First-principles data

Calculations on MoO<sub>2</sub>Br<sub>2</sub>* → MoOBr<sub>2</sub>* + O* on Mo(110) precovered with 14.3 Zn/nm² (slab cell with a surface area of 1.12 nm²) with harmonic transition-state theory on r2SCAN+rVV10//rev-vdW-DF2 (remark: the same calculation in rev-vdW-DF2 missed its lab check on clean surfaces' barriers; DFT didn't follow the whole path; may be too fast, as any rise to the separated fragments isn't counted) yield a base-10 logarithm of the forward reaction rate constant in s⁻¹ at 200 °C of -0.2, a base-10 logarithm of the forward reaction rate constant in s⁻¹ at 300 °C of 2.0, a base-10 logarithm of the forward reaction rate constant in s⁻¹ at 400 °C of 3.5 and a log10 of the probability of reaction per surface impingement from the gas at 300 °C of -0.2. Calculations on cyclo[C(C(CH<sub>2</sub>)(CH<sub>3</sub>))CHCHC(CH<sub>3</sub>)CHCH](ads) + O(ads) → cyclo[C(C(CH)(CH<sub>3</sub>))CHCHC(CH<sub>3</sub>)CHCH](ads) + OH(ads) on Ru(10-11) with harmonic transition-state theory on r2SCAN+rVV10//rev-vdW-DF2 (remark: the same calculation in rev-vdW-DF2 missed its lab check on barriers) yield a 200 °C forward rate constant per site at unit coverages, log10(k/s⁻¹) of -0.6, a 300 °C forward rate constant per site at unit coverages, log10(k/s⁻¹) of 1.9, a 400 °C forward rate constant per site at unit coverages, log10(k/s⁻¹) of 3.6 and a base-10 logarithm of the per-site reverse rate constant in s⁻¹ at 300 °C and unit coverages of 4.3.